Calculated properties

ZnVF6 in P-1 by r2SCAN+U => electron effective mass along a direction 6° from [100] 9.5 m0, effective mass of electrons (17° from the normal to the a–c plane) 11 m0
ScCr6Ge6 in Amm2 by r2SCAN meta-GGA => elastic stiffness constant C11 273 GPa, elastic stiffness constant C12 36.0 GPa, elastic stiffness constant C13 44.7 GPa, elastic stiffness constant C22 166 GPa, elastic stiffness constant C23 24.3 GPa, elastic stiffness constant C33 186 GPa